Computed values

[r2SCAN on r2SCAN+rVV10 geometries] hydroxylated m-HfO2(-111) slab with 2.3 singly coordinated and 2.3 bridge-bonded OH groups per nm² of surface, surface Hf atom (bonded to 6 O, and to C of the adsorbate; 1.6 Å below the adsorbate-free surface's top heavy atom) beside intact adsorbed AlEt3, adsorbate coverage of 0.76 per nm² (remark: a bond of the surface opens): Bader charge on Hf in the ground state = 2.63 e, Bader atomic charge q(Hf) in the core-hole final state, hole charge counted = 2.72 e